DFT results

Crystal & Space group & Functional & Result \\
\hline
RbTl$_{2}$PaCl$_{8}$ & P2/m & r2SCAN+rVV10 shifted to the HSE06 gap & index of refraction at 11° to the a-axis for a wavelength of 589 nm 1.86; index of refraction at 589 nm for light polarized 27° from the c-axis 1.94; n$_{b}$(589 nm) 1.96 \\
InSbTe$_{2}$ & P2$_{1}$/m & r2SCAN+rVV10 & absorption cross section per particle volume (C$_{abs}$/V) for a small sphere immersed in water, 400 to 700 nm 13 μm²/μm³; absorption cross section per particle volume (C$_{abs}$/V) for a small sphere immersed in water, 700 to 1350 nm 1.8 μm²/μm³ \\